DFT results

gaseous XeF2 (name: xenon difluoride) was studied in ωB97X-D3(BJ), where its ZPE correction equals 0.097 eV.
Within HSE06 on r2SCAN geometries, an O atom (bonded to 1 In and 2 Ga; 3.01 Å from the defect) at an O vacancy holding one H (charge +1; as H on metal; the missing O was bonded to 2 In and 2 Zn; nearest metals Zn at 1.7 Å, Zn at 2.0 Å, In at 2.1 Å, In at 3.0 Å and In at 3.5 Å) in a-InGaZnO₄ cooled at a rate of 270 × 10¹² K/s (remark: such values missed their lab check; a learned potential made the glass) is found to have a ¹⁷O quadrupolar coupling constant C_Q of 4.50 MHz.
Within PW6B95-D3(BJ)//ωB97X-D3(BJ), the gas-phase ligand exchange Ti(CH3CH(CH3)O)4 + AlH3 → TiH(CH3CH(CH3)O)3 + AlH2(CH3CH(CH3)O) (remark: not checked against measurements) is found to have an enthalpy change of the reaction at 298 K of 13.3 kJ/mol.
Within r2SCAN-D4//ωB97X-D3(BJ), electron-impact dissociative attachment of AsHI gas forming AsI and H⁻ (remark: not checked against measurements) is found to have a thermochemical onset at 0 K of 2.04 eV.
RhCl(CO) + NH₃ → RhH(NH₂)Cl(CO) (gas phase, oxidative addition) was studied in r2SCAN-D4//ωB97X-D3(BJ) (remark: the same calculation in ωB97M-V missed its lab check on activation energies), where its enthalpy of activation at 298 K (singlet pathway, from separated reactants) equals -11.4 kJ/mol.
Within binary-encounter-Bethe (BEB) theory on Hartree-Fock orbitals with an ωB97M-V threshold, gaseous NF2Br (name: bromodifluoroamine) (remark: not checked against measurements) is found to have a total electron ionization (EI) cross-section maximum of 6.86 Å² and a position of the maximum in the electron ionisation cross-section of 92 eV.
benzaldehyde adsorbed on Si0.5Ge0.5(100)-(2×1), with one H on each dimer atom (coverage 0.82 per nm², reacted: C7H7O (with H from the surface, on Si)) was studied in HSE06-D3//r2SCAN+rVV10 (remark: not checked against measurements; one random arrangement of the alloy; other products may be lower), where its reactive adsorption energy from the gas (negative if exothermic) equals -1.89 eV.
Within rev-vdW-DF2, CH₂C(CH)NCH on Si-terminated CoSi₂(111) is found to have a minimum adsorbate–surface C–Si distance of 1.86 Å, a minimum adsorbate–surface C–Co distance of 2.11 Å, a d(C–H) in the adsorbate of 1.10 Å, a max. C-N bond length (adsorbate) of 1.39 Å and a largest C-C bond length inside the adsorbate of 1.49 Å.
MoO2(NH3)Br adsorbed on Mo/N-terminated β-Mo2N(001) was studied in optB88-vdW//rev-vdW-DF2 (remark: the same calculation in rev-vdW-DF2 missed its lab check), where its formation energy referenced to solid Mo and gas-phase HBr, NH₃, H₂O and H₂ equals -5.29 eV.
the gas-phase dissociation Pd(allyl)(NH2)⁻ → Pd(allyl)⁻ (rearranged) + NH2 was studied in ωB97M-V//ωB97X-D3(BJ) (remark: not checked against measurements), where its energy change on dissociation at 0 K equals 2.67 eV.
Within PBEsol, a single adatom of Mg on a one-layer-thick WSe₂ sheet (no chemical reaction with the support) (remark: the same calculation in r2SCAN+rVV10 missed its lab check) is found to have an energy required to remove the adatom from the surface to vacuum as a free atom of 0.30 eV.
the Langmuir–Hinshelwood step Ru(CH₃CH(CH₂)CH₃)Cl₃(ad) + H(ad) → RuCl₃(ad) + CH₃CH(CH₃)CH₃(ad) on RuAl(100) with Al termination was studied in harmonic transition-state theory on rev-vdW-DF2 (remark: this method missed its lab check on barriers; a lower minimum lies just before the saddle), where its 200 °C forward rate constant per site at unit coverages, log10(k/s⁻¹) equals 9.2, its 300 °C forward rate constant per site at unit coverages, log10(k/s⁻¹) equals 9.9 and its 400 °C forward rate constant per site at unit coverages, log10(k/s⁻¹) equals 10.5.